At the r²SCAN+U level, Cs2Ra2V3F12 (R-3) shows an average volume per atom of 17.5 A^3/atom.